[DD-r2SCAN] monoclinic HfO2 (P2_1/c, no. 14), aluminum-on-hafnium substitution next to an oxygen vacancy (Al_Hf–V_O), at the O site with 3 Hf neighbors (average distance 2.08 Å), spin moment 1 μB in the 0 charge state and 0 μB in the -1 charge state, with the -1 charge state in a metastable structure: transition level above valence band (0/-1) = 5.40 eV, transition level below conduction band (0/-1) = 1.18 eV
[HSE06] diamond cubic Si (Fd-3m), B on Si's site next to S on Si's site, in its lowest form at each charge: transition level above valence band (+1/0) = 0.84 eV, pressure coefficient of the transition level's height above the valence band (+1/0) = -7 meV/GPa, pressure coefficient of the transition level's depth below the conduction band (+1/0) = -11 meV/GPa